Calculations on a complex of a missing Cu atom and O-site Cl in cuprite (red copper oxide) (charge 0, atom: Cl with 3 Cu at 2.15 Å, part of the defect) with HSE06 ΔSCF on r²SCAN geometries (remark: such values missed their lab check, which had only other elements) yield a core-level Cl 2p binding-energy shift (relative to Cl on O's site at charge +1) of -1.69 eV.
Calculations on As on Si's site next to Cl on C's site in 4H-SiC (P63mc) (4H polytype, charge +2, on the Si site with 4 C at 1.89 to 1.90 Å and the C site with 4 Si at 1.89 Å, atom: Cl with 3 Si at 2.23 to 2.28 Å and 1 As at 2.76 Å, part of the defect) with HSE06 ΔSCF on r²SCAN geometries (remark: such values missed their lab check, which had only other elements) yield a core-level Cl 2p binding-energy shift (relative to Cl on C's site at charge +3) of -0.89 eV.
Calculations on Cl on O's site next to Li on Ga's site in β-Ga2O3 (C2/m) (charge -1, on the Ga site with 4 O at 1.84 to 1.87 Å and the O site with 3 Ga at 1.84 to 1.94 Å, atom: Cl with 1 Li at 2.28 Å, 2 Ga at 2.32 Å and 5 O at 2.90 to 2.95 Å, part of the defect) with PBEsol ΔSCF on r²SCAN geometries (remark: such values missed their lab check, which had only other elements) yield a core-level Cl 2p binding-energy shift (relative to Cl on O's site at charge +1) of -1.31 eV.
Calculations on a complex of a missing O atom and O-site Cl in monoclinic zirconium(IV) oxide (P21/c, monoclinic) (charge +1, on the O site with 3 Zr at 2.05 to 2.16 Å, atom: Cl with 4 Zr at 2.48 to 2.72 Å and 7 O at 2.58 to 3.06 Å, part of the defect) with PBEsol ΔSCF on r²SCAN geometries (remark: such values missed their lab check, which had only other elements) yield a core-level Cl 2p binding-energy shift (relative to Cl on O's site at charge +1) of 0.12 eV.
Calculations on Cl on O's site next to La on Al's site in alpha-Al2O3 (R-3c) (charge +1, atom: Cl with 3 Al at 2.14 to 2.24 Å, 1 La at 2.66 Å and 7 O at 2.68 to 2.76 Å, part of the defect) with HSE06 ΔSCF on r²SCAN geometries (remark: such values missed their lab check, which had only other elements) yield a core-level Cl 2p binding-energy shift (relative to Cl on O's site at charge +1) of -0.38 eV.